{"compound": "AuCu3-type Pd3La", "system": "ε_biax = -3% in the (001) plane, all other strains zero", "method": "LDA (VWN)", "remark": "doubtful", "N(E) within ~0.2 eV of EF [states/eV per atom]": 0.227}
{"compound": "InGaNSb", "space_group": "R3m", "system": "+2.4% biaxial strain in the (10-10) plane", "method": "SevenNet-l3i5 (machine-learned potential)", "strain energy Es [meV atom⁻¹]": 5.340, "direction-averaged in-plane stress σip (positive for tension) [GPa]": 1.521}
{"compound": "MoW2S6", "system": "2D slab, uniaxial strain of +4.8% parallel to the shortest primitive vector", "method": "PBEsol", "effective mass of electrons [m_e]": 0.35}
{"compound": "ordered Sn0.5Ge0.5O", "space_group": "P4/nmm, no. 129", "system": "biaxially strained by +1.5% in the (001) plane", "method": "rev-vdW-DF2", "strain energy Es [meV atom⁻¹]": 3.850, "direction-averaged in-plane stress σip (positive for tension) [GPa]": 2.702}
{"compound": "Ti3Pb2CaO9", "space_group": "P4mm, no. 99", "method": "MACE-MPA-0+D3(BJ) (machine-learned potential)", "B0 [GPa]": 95}
{"compound": "monoclinic selenium", "space_group": "P2_1/c, no. 14", "system": "biaxially strained by -0.5% in the (001) plane", "method": "HSE06@PBE", "calculated minimum direct band gap [eV]": 1.955, "lab value": "unstrained Se (β, P21/c): band gap 1.74 eV"}
{"compound": "NaCl-type gallium arsenide", "method": "rSCAN", "E_f [eV/atom]": -0.04, "lab value": "GaAs (F-43m): formation enthalpy -17 kcal/mol (298 K)"}
{"compound": "bismuth sulfide (Bi2S3)", "space_group": "Pnma, no. 62", "method": "LDA", "directionally averaged hole effective mass (harmonic mean) [m_e]": 1.652}